Simulation summary

Mg2YSbO6 [#146], +1.2% [0001]/[1-100] shear strain / GGA-PBEsol (remark: doubtful) / reciprocal of the direction-averaged inverse hole effective mass 3.376 m0
TaW3S7Te [#156] / DFT-LDA (remark: doubtful: it includes the strain energy of another functional's geometry) / ΔE_f -0.91 eV/atom
CuNbMo14 [#65] / r²SCAN / mean atomic volume 15.6 Å³ per atom
zinc thiogallate [#227] / r²SCAN / calculated smallest valence-to-conduction band gap at the same k-point 1.911 eV